First-principles data

| crystal | symmetry | method | result |
|---|---|---|---|
| stannous sulfate | P-1 | r²SCAN+rVV10 | area-normalized exfoliation energy 23.4 meV Å⁻²; energy of exfoliation 64 meV atom⁻¹; rigid-layer exfoliation energy 29.4 meV Å⁻² |
| rhodium(III) bromide | C2/m | r²SCAN+rVV10 | area-normalized exfoliation energy 15.1 meV Å⁻²; energy of exfoliation 65 meV atom⁻¹; monolayer ionization energy 6.44 eV; electron affinity EEA of the free-standing monolayer 4.63 eV |
| Sr6NiRh | C2/m | r²SCAN+rVV10 | area-normalized exfoliation energy 42.6 meV Å⁻²; energy of exfoliation 272 meV atom⁻¹; monolayer DOS at EF 0.39 per eV per atom; single-layer work function Φ 2.48 eV; layer thickness d (between outermost atomic centres) 3.91 Å |
| Cu2MoS4 | I-42m | r²SCAN+rVV10 | area-normalized exfoliation energy 19.6 meV Å⁻²; energy of exfoliation 81 meV atom⁻¹; monolayer ionization energy 5.92 eV; electron affinity EEA of the free-standing monolayer 4.55 eV |
| GdBr2Cl | C2/m | r²SCAN+rVV10 | area-normalized exfoliation energy 9.2 meV Å⁻²; energy of exfoliation 50 meV atom⁻¹; exfoliation energy relative to a lower-energy bulk stacking 9.5 meV Å⁻²; monolayer ionization energy 7.98 eV; electron affinity EEA of the free-standing monolayer 4.22 eV |
| KHICl | Pm | r²SCAN+rVV10 | area-normalized exfoliation energy 9.9 meV Å⁻²; energy of exfoliation 55 meV atom⁻¹; rigid-layer exfoliation energy 33.8 meV Å⁻²; ΔV_vac across the monolayer 0.07 eV |
| Bi3SbSe6 | P21/m | r²SCAN+rVV10 | area-normalized exfoliation energy 45.0 meV Å⁻²; energy of exfoliation 113 meV atom⁻¹; rigid-layer exfoliation energy 61.5 meV Å⁻² |
| NaCu2PaCl8 | P-1 | r²SCAN+rVV10 | area-normalized exfoliation energy 11.6 meV Å⁻²; energy of exfoliation 54 meV atom⁻¹; monolayer ionization energy 6.04 eV |